Computed values

Calculations on Nb3WMo4 [P4/mmm] with optB88-vdW yield a N(E) within ~0.4 eV of EF of 0.592 states/eV per atom.
Calculations on the (11-20) surface of PdPt2Sb2 [R-3m] (8.0 Å film) with r2SCAN yield a N(E) within ~0.2 eV of EF of 0.485 states/eV per atom.
With PBEsol, we obtain for ZrNbV4 [F-43m] a N(E) within ~0.4 eV of EF of 1.496 states/eV per atom.
Calculations on the (11-20) surface of InAl3As2Sb2 [P3m1] (10.6 Å film) with MS-B86bl yield an ionization energy of 4.76 eV.
Calculations on the (101) surface of ZrCo2Ni4 [I4/mmm] (11.0 Å film) with BEEF-vdW yield a net spin moment of 0.59 Bohr magnetons per atom.
Calculations on a neutral vacant Ba site (VBa) in BaAuZn2Ge [I4mm] (25-atom cell, from the pure elements) with PBEsol yield a defect formation energy of 3.37 eV.
With vdW-DF2, we obtain for the (10-10) surface of Y3Pd2Sn3 [P-62m] (13.1 Å film) (remark: doubtful: it includes the strain energy of another functional's geometry) a γ_surf of 0.92 J/m².
Calculations on CaRh2B2 [Fddd] with optB88-vdW yield a N(E) within ~0.4 eV of EF of 0.233 states/eV per atom.
Calculations on N on the O site (NO) in Ca4AsBiO [I4mm] (1 in 5) with optPBE-vdW (remark: doubtful: it includes the strain energy of another functional's geometry) yield a substitution energy E_sub of 4.63 eV.
With optB88-vdW, we obtain for a neutral Au vacancy in Rb4Au2O [C2/m] (35-atom cell, from the pure elements) (remark: doubtful: it includes the strain energy of another functional's geometry) a defect formation energy of 0.65 eV.
With rev-vdW-DF2, we obtain for the neutral O interstitial (O_i) in InSeS [P2_1/c] (24-atom cell, from the pure elements) (remark: doubtful: it includes the strain energy of another functional's geometry) a defect formation energy of -0.92 eV.
With rev-vdW-DF2, we obtain for a neutral Hf interstitial in Hf4ZrS9Se [P3m1] (60-atom cell) a largest on-site spin moment of 0.000 μB.
Calculations on a two-dimensional crystal of Hf2SnS6 [P-31m] (3 layers) with HSE12s yield a theoretical minimum direct energy gap of 2.015 eV.
With PBEsol, we obtain for a neutral Co antisite on the Se site (CoSe) (site 3 of 6) in a sheet of PdCo2Ta4Se12 (38-atom cell, from the pure elements) a defect formation energy of 3.87 eV.
Calculations on In5AlAsP5 [R3] with HSE06 yield an average volume per atom of 25.1 Å3/atom.
With r2SCAN, we obtain for a neutral Mg antisite on the Pd site (MgPd) in BaMgPdZn [R3m] (32-atom cell) a N(E) within ~0.4 eV of EF of 0.543 states/eV per atom.
With N12, we obtain for AuAsO4 [C2/c] (remark: doubtful: it relaxed to a cell whose proportions differ from the given one's by over 8%) an enthalpy of formation of -0.72 eV atom⁻¹.
Calculations on VWSi4 [P4/mmm] with HSE06 yield a theoretical Eg of 0.00 eV.
With HSE06, we obtain for the (100) surface of CeAu4Zn2 [I4/mmm] (3.5 Å film) an electron work function of 4.66 eV.
With rev-vdW-DF2, we obtain for the (10-10) surface of Pd6Ge2As [P-62m] (17.8 Å film) an electron work function of 4.82 eV.
Calculations on a neutral vacant Si site (VSi) (next to 1 Nb, 4 Si and 3 Ti) in TiNbSi4 [C2/m] (36-atom cell, from the pure elements) with r2SCAN yield a defect formation energy of 0.43 eV.
With r2SCAN+rVV10, we obtain for the (11-20) surface of δ-Al3Ni2 (6.0 Å film) a γ_surf of 2.06 J/m².
With PBEsol, we obtain for Al on the Sn site (AlSn) (site 1 of 2) in Mn2FeSn3 [Cmmm] (1 in 18) a N(E) within ~0.4 eV of EF of 0.525 states/eV per atom, a degree of spin polarisation around EF of -35.13 %, a net spin magnetic moment per cell of 35.77 μB and a largest on-site spin moment of 2.332 μB.
With HSE06, we obtain for I on the Te site (ITe) in NaGaTe2 [I-42d] (1 in 16) a theoretical largest energy gap near the Fermi level of 1.458 eV, a theoretical energy of the lowest unoccupied state relative to the highest occupied state of 0.527 eV, a net spin magnetic moment per cell of 1 μB and a largest on-site spin moment of 0.127 μB.